First-principles data

We ran LAK ΔSCF on r2SCAN geometries on an O atom (neighbours Ga at 1.81 Å (which has 4 O), In at 2.07 Å (5 O), In at 2.14 Å (6 O)) in amorphous In-Ga-Zn oxide (In:Ga:Zn = 3:1:1) (defect-free, quenched sample 2) (remark: not checked against measurements; a learned potential made the glass) and found that its O 1s core-level binding energy shift relative to the O average in the defect-free film is 0.39 eV. We ran PBEsol ΔSCF on r2SCAN+rVV10 geometries on a surface Ti atom (bonded to 5 N, and to N of the adsorbate; level with the adsorbate-free surface's top heavy atom; one of 2 alike) beside intact adsorbed Hf(NMe2)4 on bare TiN (100) substrate (θ = 0.86 nm⁻²) (remark: its lab check passed, but had no case like this; its calibration, in a metal, may not carry over) and found that its Ti 2p3/2 core-level binding energy relative to EF (calibrated against one experimental peak) is 454.90 eV. We ran r2SCAN+rVV10 on α-cristobalite SiO2(101) with 4.9 F per nm², after replacing 1.8 O per nm² by 2 F each (1.63 nm² cell) and found that its back-bond scission count per cell is 0.0. When a Si dangling bond (backed by two Si and one Ge, a model of the Pb1 centre) near the interface of SiO₂ on pseudomorphic Si₀.₅Ge₀.₅(001) with the in-plane lattice constant of Si (located in Si₀.₅Ge₀.₅, interface 1 at a distance of 1.0 Å) is calculated with HSE (remark: one site in one model; this method failed its lab check on Si and SiC), the 0/-1 CTL relative to the Si₀.₅Ge₀.₅ VBM is 0.51 eV, the trap level (0/-1) below EC of Si₀.₅Ge₀.₅ is 0.23 eV, the ε(0/-1) − E_VBM, a-SiO₂ is 4.50 eV and the CTL (0/-1) depth below the a-SiO₂ CBM is 2.97 eV.